r²SCAN+rVV10 predicts that the band of the Hf-O stretch of O bonded to Hf and Si (one mode per cell) at the reacting site after the step O-H* + SiMe3Cl → O-SiMe3* + HCl on hydroxylated monoclinic HfO2(-111) slab carrying 2.3 bridging and 2.3 terminal OH groups per square nanometer (slab model with a cell area of 1.3 nm²) (remark: such values missed their lab check in r2SCAN+rVV10; the product may have lower forms; less sure, as it couples to atoms that were held) has a harmonic wavenumber of 426 cm^-1 and a harmonic frequency ω of the deuterated analog (D for H) of 402 cm^-1.

DFT (PBEsol) predicts that the band of the C-H stretch of CH bonded to two C and O (one mode per cell) at the reacting site after the step O-SiMe3* + AlMe2(OiPr) → O-AlMe(OiPr)* + SiMe4 (earlier: SiMe3(NMe2) binds at O-H and loses NMe2 as HNMe2) on (101) surface of α-cristobalite SiO2 with 4.9 Q³ silanols/nm² (slab model with a cell area of 1.6 nm²) (remark: such values missed their lab check in r2SCAN+rVV10; the product may have lower forms) has a harmonic wavenumber of 2887 cm^-1.

rev-vdW-DF2 gives the band of the Ir-C stretch of CH2 bonded to C and Ir (mixed with the skeletal bend at CH bonded to two C, Ir and Pt; skeletal bend at C bonded to three C and Pt; one mode per cell) at the reacting site after the step Pt(MeCp)Me3 → C9H15Pt* + H* (Pt(MeCp)Me3 dissociates at a C-H bond of the ring's methyl) on pristine Ir(111) (slab model with a cell area of 1.0 nm²) (remark: such values missed their lab check in r2SCAN+rVV10; the product may have lower forms) a harmonic wavenumber of 460 cm^-1.

r²SCAN+rVV10 predicts that a gain peak (mostly the Si-H stretch of SiH bonded to two Si and Sn) in the infrared difference spectrum (after less before, reacting groups only, field normal to the surface, 20 cm-1 line width) of the step H* + H* → H2(g) (at neighbouring atoms of two dimers in one row (Si-H and Sn-H)) on H-passivated Si(001)-2×1 (slab model with a cell area of 2.4 nm²) (remark: the product may have lower forms) has a harmonic wavenumber of 2134 cm^-1.

r²SCAN+rVV10 gives a gain peak (mostly the umbrella of CH3 bonded to Si) in the infrared difference spectrum (after less before, reacting groups only, field normal to the surface, 20 cm-1 line width) of the step SiMe3(NMe2) → SiMe3* + NMe2* on bare p(2x2) Ge(100) slab with buckled Ge–Ge dimers (slab model with a cell area of 1.3 nm²) (remark: the product may have lower forms) a harmonic wavenumber of 1248 cm^-1.

rev-vdW-DF2 gives the band of the skeletal bend at C bonded to two C and three Ru (mixed with the Ru-C stretch of CH bonded to two C and Ru; bend of CH bonded to two C and Ru; one mode per cell) at the reacting site after the step C5H5* → C5H4* + H* (earlier: Cp is adsorbed alone) on pristine Ru(0001) (slab model with a cell area of 1.0 nm²) (remark: such values missed their lab check in r2SCAN+rVV10; the product may have lower forms) a harmonic wavenumber of 629 cm^-1.

r²SCAN+rVV10 gives the band of the antisymmetric C-H stretch of CH3 bonded to Si (4 modes per cell) at the reacting site after the step SiMe3* → SiMe2* + Me* (earlier: SiMe3(NMe2) dissociates at its bond to NMe2) on pristine Al(111) (slab model with a cell area of 1.1 nm²) (remark: such values missed their lab check in r2SCAN+rVV10; the product may have lower forms) an intensity-weighted band centre (harmonic) of 3079 cm^-1, an anharmonic frequency (Morse estimate) of 2948 cm^-1 and a harmonic frequency ω of the deuterated analog (D for H) of 2278 cm^-1.

rev-vdW-DF2 predicts that the band of the skeletal bend at CH bonded to two C (mixed with the C-C stretch of CH bonded to two C; the highest in wavenumber of 3 such; 2 modes per cell) at the reacting site after the step N-H* + SiPh(OMe)3 → N-SiPh(OMe)2* + MeOH on β-Si3N4(0001) with 6.0 NH2/nm² and 6.0 NH/nm² (slab model with a cell area of 1.5 nm²) (remark: such values missed their lab check in r2SCAN+rVV10; the product may have lower forms) has an intensity-weighted band centre (harmonic) of 1011 cm^-1.